Calculated properties

Crystal, Symmetry, Theory, Energy relative to the Cmc21 order with 44% unlike pairs [meV/atom]
Ga2AlP3, Cm, DFT (PBEsol), 0.136